1. H⁻ production by DEA to gas-phase AsHCl2 with AsCl2 as the neutral fragment: PBE0-D3(BJ)//ωB97X-D3(BJ) (remark: not checked against measurements) thermodynamic threshold (T = 0 K) 2.07 eV
2. am-InGaZnO4, O atom (bonded to 2 In, 1 Ga and 1 Zn; 3.07 Å from the defect) at an O vacancy holding two H (charge +2; as one H on metal and a hydroxyl; the missing O was bonded to 1 Ga and 3 Zn; nearest metals Zn at 1.8 Å, Zn at 1.9 Å, Zn at 2.7 Å, Ga at 3.1 Å and In at 3.4 Å): HSE06 on r2SCAN geometries (remark: such values missed their lab check; a learned potential made the glass) NQCC C_Q for ¹⁷O -1.45 MHz
3. interstitial Sn atom in a-SiOₓ (x = 1.5), defect charge +2, energetically preferred site of each cell, arithmetic mean over cells: DFT (r2SCAN) (remark: the glass is a bond-switching model) total spin magnetic moment 0 μ_B
4. formation of MoO2I and SiCl3I from MoO2I2 and SiCl3 via gas-phase abstraction: PW6B95-D3(BJ)//ωB97X-D3(BJ) (remark: the same calculation in ωB97M-V missed its lab check on activation energies; part of the path wasn't followed, so the barrier may be higher) transition-state enthalpy at 298 K (relative to the separated reactants, doublet path) -13.0 kJ/mol